Calculated properties

Task: estimate the r2SCAN meta-GGA result for the (101) surface of Co2Be [I4/mmm].
Answer: surface energy 2.7 J/m2

Task: estimate the PBEsol+DMFT at 600 K, paramagnetic result for Zn3V2N5 [Cmc21, #36] (double counting: following, bands: pbesol, kelvin: 600).
Answer: paramagnet's gap by DMFT 0.0 eV, mass enhancement by DMFT 1.40, electronic heat capacity coefficient γ by DMFT, per formula unit 15.1 mJ/(mol K²), paramagnet's largest lasting local moment along one axis by DMFT 0.33 μB and largest instantaneous local moment along one axis by DMFT 1.61 μB

Q: What does r2SCAN+rVV10 give for ZnSn2SiO5 [P21/c, #14]?
A: The magnetic moment is 0.0 μB/atom.

Q: What does r2SCAN+rVV10 give for WMoO5 [P-1, #2]?
A: The density is 7.48 g/cm³, the energy above competing phases is 24 meV/atom, the cohesive energy is 6.33 eV/atom and the states at Fermi level is 0.16 per eV per atom.

Task: estimate the r2SCAN meta-GGA result for Pt3HgCd2 [Cmcm, #63] (remark: with spin-orbit coupling).
Answer: energy above competing phases 31 meV/atom

Task: estimate the classical Monte Carlo in a field (on HSE06's couplings and r2SCAN+U's moments) result for CrV2O3F3 [Pmn21, #31] (couplings: orders-hse06, transition: Curie, tesla: 5).
Answer: peak entropy change in 5 T 11.2 J/(kg K) and peak entropy change in 5 T per volume 49 mJ/(cm³ K)

Task: estimate the r2SCAN meta-GGA result for Si2O3F2(0001) surface [P321, #150].
Answer: surface energy 0.1 J/m2

Task: estimate the r2SCAN meta-GGA result for B2S3 [R3, #146].
Answer: magnetic moment 0.0 μB/atom